| crystal | case | method | mean length of the C-Mo bonds to the surface [Å] | mean Bader charge of a molecule's largest adsorbed fragment [e] | change in the cell's dipole moment from the uninhibited surface (positive if its positive end points outward) [e Å] |
|---|---|---|---|---|---|
| bare Mo(110) | inhibitor layer of 3-hexyne (bound by hexyne → C6H9* + ½ H2), 1.54 nm² cell, 0.7 molecules per nm² | r2SCAN+rVV10 | 2.25 | -1.27 | 0.38 |